DFT results

compound  symmetry  functional  magnetization M [μB/atom]
MnGe2F6  P21/c  r²SCAN+U  0.00
Sr3ZnIrO6  C2/c, no. 15  DFT-r2SCAN  0.09
Y2CuB4O10  P2_1/c, no. 14  DFT-r2SCAN  0.06
KCeS2  R-3m, no. 166  r²SCAN+rVV10  0.25